compound & space group & system & theory & remark & Ba 3d core-level binding energy shift relative to substitutional Ba on the Hf site in charge state -2 [eV] \\
\hline
monoclinic hafnium oxide & P2$_1$/c, #14 & complex of a barium-on-hafnium substitution and a nitrogen-on-oxygen substitution, charge +3, on the O site with 3 Hf at 2.04 to 2.14 Å, atom: Ba with 9 O at 2.31 to 3.19 Å and 1 N at 2.82 Å, part of the defect & PBEsol ΔSCF on r2SCAN geometries & such values missed their lab check, which had only other elements & 2.97 \\